Calculated properties

## the reaction CH3CH2OH* → CH3CH2O* + H* on Mo(110) precovered with 2.9 (CH3)3CN per nm², 1.75 nm² cell
rev-vdW-DF2 results
remark: this method missed its lab check on clean surfaces' barriers; any barrier to entering the layer is left out
E$_{TS}$ relative to the gas-phase reactant: -0.25 eV